DFT results

Compound; Symmetry; Method; Remark; Result
Fe₃Al₂Ge; P3̄m1; r2SCAN; -; "maximum local magnetic moment 1.97 μ_B; magnetization 0.00 T; Fermi-level spin polarization magnitude 0.00 %"
BaCu₃O₄; Cmmm; r²SCAN+U; -; "maximum local magnetic moment 0.62 μ_B; magnetization 0.00 T"
Ba₃La₈SbF₃₂; P1; PBE0; the magnetic order is undecided; "maximum local magnetic moment 0.15 μ_B; magnetization 0.02 T"
Bi12MnTa3O28; P1; r2SCAN; the magnetic order is undecided; "maximum local magnetic moment 2.50 μ_B; magnetization 0.04 T; energy by which FM order is favored over the best competing order 0.0 meV per magnetic atom"
UB4; P4/mbm; r²SCAN+rVV10; -; "maximum local magnetic moment 1.82 μ_B; magnetization 0.00 T; Fermi-level spin polarization magnitude 0.00 %; energy by which FM order is favored over the best competing order -45 meV per magnetic atom"
ordered Mn₃Ge₀.₅Si₀.₅; P4/mmm; r2SCAN; -; "maximum local magnetic moment 3.55 μ_B; magnetization 0.26 T; Fermi-level spin polarization magnitude 70 %; energy by which FM order is favored over the best competing order -193 meV per magnetic atom"
Ti₂Ni₂₁B₆; Fm3̄m; r2SCAN; the magnetic order is undecided; "maximum local magnetic moment 0.21 μ_B; magnetization 0.03 T; Fermi-level spin polarization magnitude 8 %; energy by which FM order is favored over the best competing order 2 meV per magnetic atom"
Mg3MnTe4; P-4m2; r²SCAN+rVV10; -; "maximum local magnetic moment 4.37 μ_B; magnetization 0.00 T; energy by which FM order is favored over the best competing order -53 meV per magnetic atom"
CrWO₄; C2/m; r2SCAN; -; "maximum local magnetic moment 2.34 μ_B; magnetization 0.00 T; energy by which FM order is favored over the best competing order -38 meV per magnetic atom"
NaSr₇Sn₈F₄₈; Fm3̄m; r²SCAN0; the magnetic order is undecided; "maximum local magnetic moment 0.12 μ_B; magnetization 0.01 T"
Ho₂CoC; P6₃/mmc; r2SCAN; "4f moments left out; the magnetic order is undecided"; "maximum local magnetic moment 1.67 μ_B; magnetization 0.17 T; Fermi-level spin polarization magnitude 73 %"
Fe₅Cr(PO₄)₆; P1; r²SCAN+U; -; "maximum local magnetic moment 4.02 μ_B; magnetization 0.00 T; energy by which FM order is favored over the best competing order -19 meV per magnetic atom"